Computed values

Task: estimate the r²SCAN-D4/SMD//B3LYP-D4 with no outer waters result for the aqueous conversion of [Co(C3H2O4)(OH)(H2O)3]⁻ (octahedral, quartet, ligand bound by 2 carboxyl O) to [Co(C3H2O4)(OH)(H2O)2]⁻ (trigonal bipyramidal, quartet, ligand bound by 2 carboxyl O) (balanced by liquid water; ligand, in any protonation state: malonate) (remark: not checked against measurements).
Answer: standard Gibbs energy change at 25 °C -10.1 kJ/mol

Task: estimate the RPBE//rev-vdW-DF2 result for SiH3OH adsorbed on Mo(110) (remark: the same calculation in rev-vdW-DF2 missed its lab check on binding energies; some starts fell apart, so it may be short-lived).
Answer: harmonic free energy of adsorption at 10 Pa (200 °C) -0.69 eV, harmonic free energy of adsorption at 10 Pa (300 °C) -0.43 eV and harmonic free energy of adsorption at 10 Pa (400 °C) -0.17 eV

Task: estimate the r²SCAN result for an O atom (neighbours Ga at 1.99 Å (which has 5 O), Ga at 2.15 Å (6 O), In at 2.22 Å (6 O), In at 2.28 Å (5 O); 2.72 Å from the defect) at an O vacancy (charge +1; the missing O was bonded to 3 In and 1 Zn; nearest metals In at 2.1 Å, Zn at 2.2 Å, In at 2.6 Å, In at 3.1 Å and In at 3.3 Å) in a-InGaZnO$_4$ cooled at a rate of 3 × 10¹² K/s (remark: a learned potential made the glass; it may ionize in a larger cell; this form is never the stable one in HSE06).
Answer: net s spin on the atom (in its PAW sphere) 0.006 electrons and net p spin on the atom (in its PAW sphere) 0.024 electrons

Q: What does rev-vdW-DF2 give for AlH2(CH3) adsorbed on Al/Ni-terminated NiAl(110)?
A: The zero-point energy change on adsorption is 0.08 eV, the net Bader charge on the adsorbate is 0.03 e, the work function change on adsorption (one adsorbate per 0.94 nm²) is -0.21 eV and the highest harmonic wavenumber of the adsorbate is 3020 cm-1.